First-principles data

hexagonal ordered W0.8Mo0.2N in P-6m2, hexagonal (+1% strain along [0001], no Poisson relaxation) was studied in PBEsol, where its electronic density of states near the Fermi level (within about 0.2 eV) equals 0.522 states/eV per atom, its ΔE vs. the undeformed cell equals 2.015 meV per atom and its uniaxial stress σ (positive in tension) equals 7.126 GPa. Within r2SCAN, WCrAs2Cl2 in P-6m2 is found to have an electronic density of states near the Fermi level (within about 0.2 eV) of 0.571 states/eV per atom, a spin polarisation near the Fermi level of -12.40 % and a largest atomic spin magnetic moment of 1.611 μ_B. Within r2SCAN, monoclinic CoPd3Ge2Si2 in Pm, monoclinic (at 9 gigapascals) is found to have an electronic density of states near the Fermi level (within about 0.2 eV) of 0.266 states/eV per atom. tetragonal MoB (molybdenum monoboride) in I4_1/amd, tetragonal was studied in LDA, where its electronic density of states near the Fermi level (within about 0.2 eV) equals 0.321 states/eV per atom. AlNbAs2Cl2 in P2/m (on the lattice of AlNbAs2Br2) was studied in r2SCAN+D3(BJ), where its electronic density of states near the Fermi level (within about 0.2 eV) equals 0.437 states/eV per atom. tetragonal MoGeSi in I4mm, tetragonal (+3% (001) biaxial strain) was studied in r2SCAN (remark: doubtful), where its electronic density of states near the Fermi level (within about 0.2 eV) equals 0.089 states/eV per atom. Within RPBE, C15 NbCo2 is found to have an electronic density of states near the Fermi level (within about 0.2 eV) of 1.648 states/eV per atom. trigonal Co2PdPtNi2 in P3m1, trigonal (+1.6% uniaxial deformation along [0001]) was studied in PBE+rVV10L, where its electronic density of states near the Fermi level (within about 0.2 eV) equals 1.184 states/eV per atom, its spin polarisation near the Fermi level equals -71.21 % and its largest atomic spin magnetic moment equals 1.835 μ_B.